Computed values

compound; space group; functional; wavelength of the dip in reflectivity [nm]; R_min at the reflectivity dip [%]
Zr2BiP; P63/mmc; r2SCAN; 440; 45
TaGa2Al; I4/mmm; r2SCAN; 530; 49